formula	functional	remark	energy of a form that breaks surface bonds, relative to the lowest intact form [eV]
Cu_6 on bare Ge(100)-p(2×2) with tilted (buckled) dimers	r²SCAN+rVV10	this method missed its lab check; reactions weren't searched for, so a lower one may exist	-0.50